At the r2SCAN0+SOC level, tetragonal PdBa2H4 (I4/mmm) shows a theoretical electronic band gap of 3.0 eV.

According to DFT-PBEsol, hexagonal ScCaCsF6 (P-6) has an elastic modulus C33 of 171.0 GPa, an elastic modulus C44 of 39.94 GPa, a polycrystalline Poisson's ratio ν (Hill average) of 0.339, a longitudinal wave velocity of the polycrystalline aggregate of 5.009 km/s, an aggregate shear-wave velocity VS of 2.471 km/s and a Debye temperature from elastic constants of 346.0 K.